Calculated properties

Calculations on PbSnPSb (R3m) with PET-MAD-S 1.6+D3(BJ) (machine-learned potential) yield a ΔHf of 0.0 eV/atom. With DFT-PBEsol, we obtain for Ge3Ni2PdTaTi2 (Amm2, orthorhombic) ((001)-plane biaxial strain: -0.75%) a largest Ta–ligand distance in the first coordination shell of 3.274 Å and a perpendicular strain ε⊥ along the (001) normal of 0.719 %. Calculations on Al4B3P7 (Cm, monoclinic) ((001)-plane biaxial strain: +0.5%) with PET-OMAD-S+D3(BJ) (machine-learned potential) yield an energy relative to the unstrained structure of 0.577 meV/atom and a ⟨σ∥⟩ (tension positive) of 1.134 GPa. Calculations on F5IPb3 (Cmc21, orthorhombic) with DFT-PBEsol yield a calculated energy band gap of 3.1 eV.